Simulation summary

compound  space group  system  method  V/N [Å³ per atom]
tetragonal AuZr  P4/mmm, No. 123  -  PBEsol+SOC  18.9
monoclinic HgAg2SiSe3Te  Cm, No. 8  -  r²SCAN  27.1
rhombohedral lutetium sulfide (Lu2S3)  R-3, No. 148  -  PET-MAD-S 1.6 (machine-learned potential)  24.5
monoclinic TaRbSCl4  C2, No. 5  ε_biax = -2% in the (010) plane  PET-OMAD-S (machine-learned potential)  26.3
hexagonal Ga3NiY3Si2  P-62m, No. 189  -  GGA-PBEsol  18.2
hexagonal AuMo4C2As  P-6m2, No. 187  -  SCAN  13.5
rhombohedral YCsS2  R-3m, No. 166  -  GGA-PBEsol  27.9
orthorhombic OsOBr2  Immm, No. 71  -  rVV10  21.3
orthorhombic B2PAs  Pmc2_1, No. 26  ε_biax = +2.4% in the (001) plane  PET-OMat-S (machine-learned potential)  13.4
rhombohedral CdSrSSe  R3m, No. 160  -  GGA-PBEsol  24.3
monoclinic Na3ScY2O6  C2/m, No. 12  -  MACE-MPA-0 (machine-learned potential)  13.6
tetragonal GaIrMg  I4mm, No. 107  ε_biax = -1% in the (001) plane  HSE  15.0